Calculations on palladium platinum sulfide (Pd3PtS4) (Fmmm) with DFT-LDA (remark: doubtful: it includes the strain energy of another functional's geometry) yield a mixing enthalpy with respect to P42/mmc PtS and P42/mmc PdS of -0.647 meV atom⁻¹.

With DFT-LDA, we obtain for palladium platinum sulfide (PdPt3S4) (Fmmm) (remark: doubtful: it includes the strain energy of another functional's geometry) a mixing enthalpy with respect to P42/mmc PtS and P42/mmc PdS of -0.152 meV atom⁻¹.